Ca3STe2 (I4/mmm) / PET-MAD-S 1.6 (machine-learned potential) / incompressibility: 43 GPa
Cu3Hg2In3Te8 (No. 81) / HSE / CBM effective mass: 0.06 m₀
Ba4AgAu3Sb4 (C2) / GGA-PBEsol / volume: 30 Å^3/atom
SrHgCu2As2 (No. 164) / r²SCAN / calculated density: 7.802 g cm⁻³ / average nearest-neighbor distance: 2.641 angstrom / lattice constant a: 4.195 angstrom / unit-cell parameter c: 7.891 angstrom / mean Hg-site bond distance (CN = 12): 2.970 angstrom
GeSi5 (P3m1) / GFN1-xTB (tight binding) / volume: 22 Å^3/atom
MgTiF6 (No. 225) / MS0 / volume: 14 Å^3/atom
TaMn4Ru (F-43m) / MS0 / formation energy per atom: 0.0 eV/atom
HfZrO4 (No. 7) / GGA-PBEsol (remark: without LO-TO splitting) / highest optical phonon frequency at Γ: 719 cm⁻¹
Ti4Ga3 (No. 191) / HSE (remark: without LO-TO splitting) / highest optical phonon frequency at Γ: 345 cm⁻¹
CsRbLu2O4 (No. 187) / r²SCAN / formation energy per atom: -2.9 eV/atom
Mg2BiN (No. 166) / HSE12+SOC / volume: 17 Å^3/atom
α-SnS (Pnma), +1.2% biaxial strain in the (010) plane / LDA / calculated minimum direct band gap: 1.203 eV; vs measured: unstrained SnS (orthorhombic, Pnma): smallest direct gap 1.3 eV (bulk)
NbSe2 (No. 194) / LDA / DOS within ~0.4 eV of EF: 0.630 states/eV per atom
InAl2GaPSb3 (No. 8) / r²SCAN / mh* (harmonic average over directions): 0.164 m₀ / highest Gamma-point phonon wavenumber of the calculated cell: 360.6 cm⁻¹ / alloy formation enthalpy from the R3m parent compounds InGa3PSb3 and InAl3PSb3: 1.827 meV/atom
YSc2Rh3Ni3In3 (No. 44) / SevenNet-l3i5 (machine-learned potential) / incompressibility: 122 GPa
MnCo5Ni2 (No. 139) / GGA-PBEsol / c13: 166.4 GPa / c33: 282.4 GPa / c44: 169.2 GPa / highest spin magnetic moment among all atomic sites: 2.452 μ_B / Poisson's ratio from the Hill-averaged bulk and shear moduli: 0.275 / isotropic aggregate VP: 6.287 km/s
TiTaNb2 (No. 216) / r²SCAN / calculated density: 9.698 g cm⁻³ / average nearest-neighbor distance: 2.846 angstrom / lattice constant a: 6.573 angstrom / mean Nb-site bond distance (CN = 8): 2.846 angstrom
Ge7C (Pm) / HSE12s / volume: 20 Å^3/atom
Pd6CuAu2Zn3 (Cmmm) / r²SCAN / lattice constant a: 4.126 angstrom / cell parameter along the b axis: 12.38 angstrom / unit-cell parameter c: 6.870 angstrom / calculated density: 12.23 g cm⁻³ / average nearest-neighbor distance: 2.623 angstrom / minimum distance from Pd to its nearest neighbors: 2.570 angstrom
SbGaN2 (No. 160) / PET-MAD-S 1.6 (machine-learned potential) (remark: doubtful: it relaxed to a cell whose proportions differ from the given one's by over 8%) / volume: 16 Å^3/atom
Ti2CrN (No. 166) / optB86b-vdW+SOC / DOS within ~0.2 eV of EF: 0.917 states/eV per atom / highest spin magnetic moment among all atomic sites: 1.572 μ_B / maximum absolute site-resolved orbital moment m_orb: 0.021 μ_B
Co3CuN (No. 221) / optB86b-vdW / frequency of the lowest Γ-point optical mode (negative values denote imaginary frequencies): 141.3 cm⁻¹
AgGeSeS2 (No. 12), +1.5% (001) biaxial strain / r2SCAN+D3(BJ) (remark: without LO-TO splitting) / highest optical phonon frequency at Γ: 400 cm⁻¹
BaPbMgO2Br2 (No. 8) / r²SCAN (remark: doubtful: two programs disagree under PBEsol) / lattice constant a: 12.21 angstrom / mean Mg-site bond distance (CN = 2): 1.942 angstrom